crystal & symmetry & case & method & remark & result \\
\hline
polar orthorhombic (Pca21) ZrO$_{2}$ with Y on 6.25% of the cation sites and W on 3.12% of the cation sites & - & stress-free, one quasi-random Zr29Y2WO64 cell, uniform polarization reversal through the tetragonal structure & LDA & the same calculation in r2SCAN+rVV10 missed its lab check; real films switch at far lower fields & forward intrinsic coercive field (maximum-slope estimate from the switching path) 13.3 MV/cm; theoretical intrinsic coercivity from the steepest slope of the polarization-reversal path, backward 11.2 MV/cm \\
ruthenium monosilicide & Pm$\bar{3}$m & in shear on (110) along [001], other stresses relaxed & RPBE & past the first instability in r2SCAN & shear component of the Cauchy stress at an imposed shear strain of 35% 14.4 GPa; shear component of the Cauchy stress at an imposed shear strain of 38.5% 14.3 GPa; shear component of the Cauchy stress at an imposed shear strain of 42% 14.0 GPa \\
amorphous Si$_{2}$N$_{2}$O with surface concentrations [NH$_{2}$] = 1.7 nm⁻², [OH] = 3.4 nm⁻² and [NH] = 3.4 nm⁻² & - & etch step (*N)(*O)2Si(NH2) + HCl(g) → (*N)(*O)SiCl(NH2) + *OH (HCl breaking the Si-O back bond), at the Si that starts bonded to O at 1.63, O at 1.64, N at 1.71 and N at 1.72 Å, whose 1.63 Å bond breaks, 1.18 nm² cell & r2SCAN+rVV10 & one patch of a glass that a learned potential made; one site of one small amorphous model; the surface is metastable, as it has a lower form & energy of the highest occupied state of the initial slab, referenced to vacuum -5.58 eV; slab LUMO energy vs. vacuum before the reaction step -1.15 eV \\
amorphous In-Zn-O with In:Zn = 1:3 & - & Zn atom (bonded to 4 O; 3.61 Å from the defect) at an O vacancy holding one H (charge -1; as H on metal; the missing O was bonded to 1 In and 3 Zn; nearest metals Zn at 1.9 Å, Zn at 2.0 Å, Zn at 2.1 Å, In at 2.2 Å and Zn at 3.1 Å) & HSE06 on r2SCAN geometries & such values missed their lab check; a learned potential made the glass; it may ionize in a larger cell; metals trap two of the electrons, and in HSE06 such forms are almost never as stable as charge +1 & C_Q (e²qQ/h) of ⁶⁷Zn -17.6 MHz \\
the gas-phase reaction Mg(OMe)2 + NH3 → Mg(NH2)(OMe) + MeOH & - & - & transition-state theory on ωB97M(2)//PBE0-D3(BJ) & not checked against measurements; the saddle lies below the separated products; the reactants first form a complex; the barrier from the reactants' complex may be much higher & log10 k$_{eff}$ (s⁻¹) per molecule at 100 Pa co-reactant pressure and 200 °C 2.2; log10 k$_{eff}$ (s⁻¹) per molecule at 100 Pa co-reactant pressure and 300 °C 3.3; log10 k$_{eff}$ (s⁻¹) per molecule at 100 Pa co-reactant pressure and 400 °C 4.1 \\
amorphous In-Ga-O with In:Ga = 1:1 & - & O atom (bonded to 4 In; 2.94 Å from the defect) at an O vacancy holding one H (charge -1; as H on metal; the missing O was bonded to 2 In and 1 Ga; nearest metals Ga at 1.9 Å, In at 2.3 Å, In at 2.5 Å, In at 3.6 Å and Ga at 3.7 Å) & LAK on r2SCAN geometries & such values missed their lab check; a learned potential made the glass; it may ionize in a larger cell; metals trap two of the electrons, and in HSE06 such forms are almost never as stable as charge +1; the sign means little, as η is near 1 & ¹⁷O QCC (C_Q) -1.62 MHz \\
clean (110) surface of InP & - & In atom (in C2H6In; bonded to 2 C, and to 2 P of the surface) of the adsorbed product of the step InMe3 → InMe2* + Me*, coverage 0.68 per nm² & r2SCAN ΔSCF on r2SCAN+rVV10 geometries & its lab check passed, but had no case like this; its calibration, in a metal, may not carry over; the product may have lower forms & In 3d5/2 binding energy (referenced to the vacuum level of the adsorbate-free surface, calibrated to one measured line) 449.36 eV \\
aqueous-phase scission of the tungsten–oxygen bond in WO$_{2}$(OH)-OWO$_{2}$OH (a molecular model for WO$_{3}$) by the HF$_{2}$⁻ ion & - & 6 further explicit waters, etchant at 1 mol/L, a path on which the metal first binds the new group & ωB97M-V/C-PCM//B3LYP-D4 & this method missed its lab check; includes the metal's uptake of water; the metal may hold too few waters; forms with a further bridge, which can be much lower, were left out & Gibbs energy change ΔG for forming the prereaction complex from the separated reactants at 25 °C -126.2 kJ/mol; Gibbs free energy of the first transition state (W-F bond formation and H transfer) relative to the separated reactants at 25 °C -104.0 kJ/mol; free-energy difference at 25 °C (first intermediate, with the bond intact and a non-water entering group attached to the metal, minus separated reactants) -142.7 kJ/mol; ΔG$_{TS2}$ (W-F bond forming + H transfer, T = 25 °C, relative to the free reactants) -116.9 kJ/mol; relative Gibbs energy ΔG of INT2 (bond uncleaved, incoming non-water group bound to the metal, 25 °C, separated reactants as zero) -164.4 kJ/mol; Gibbs free energy of TS3 (W-O bond cleavage) relative to the separated reactants at 25 °C -98.5 kJ/mol \\
amorphous oxide with a metal composition of In:Ga:Zn = 5:1:3 & - & In atom (neighbours O at 2.06, 2.06, 2.06, 2.09 and 2.25 Å; nearest metal Ga at 3.05 Å), defect-free, quenched sample 6 & HSE06 ΔSCF on r2SCAN geometries & not checked against measurements; a learned potential made the glass & ΔE$_{B}$(In 3d) with respect to the pristine-film In average -0.09 eV \\
bare W(110) slab & - & C atom (bonded to H and 2 C, and to 3 W of the surface) of intact adsorbed ZrCp(NMe2)3, coverage 0.88 per nm² & PBEsol ΔSCF on r2SCAN+rVV10 geometries & not checked against measurements; partly dissociated, with a bond stretched by over 18% & core-level C 1s binding-energy shift (relative to C bonded to H, 2 C and Zr in gaseous ZrCp(NMe2)3, after adding the adsorbate-free surface's work function) -0.13 eV \\
BCl$_{3}$ + CH$_{3}$C(O)OH → BCl$_{2}$OC(CH$_{3}$)(O) + HCl (gas-phase protonolysis) & - & - & CCSD(T)//ωB97X-D3(BJ) & the same calculation in ωB97M-V missed its lab check on activation energies & Δ‡H at 298 K (singlet PES, referenced to separated reactants) -14.0 kJ/mol \\
amorphous GaF3 & - & ligand transfer F* + SiCl4 → Cl* + SiFCl3, which hands Cl to a top Ga atom (originally bonded to 5 F), 1.39 nm² cell & transition-state theory on ωB97M-V//r2SCAN+rVV10 & r2SCAN+rVV10 missed its lab check on barriers; one site of one small amorphous model & log10 of the reaction rate per free site (s⁻¹) from the gas at 1 Torr and 150 °C 1.0; log10 of the reaction rate per free site (s⁻¹) from the gas at 1 Torr and 250 °C 0.9; log10 of the reaction rate per free site (s⁻¹) from the gas at 1 Torr and 350 °C 0.9; log10 of the rate coefficient in s⁻¹ for crossing the activation barrier from the adsorbed state, 150 °C 6.3; log10 of the rate coefficient in s⁻¹ for crossing the activation barrier from the adsorbed state, 250 °C 7.3; log10 of the rate coefficient in s⁻¹ for crossing the activation barrier from the adsorbed state, 350 °C 7.9 \\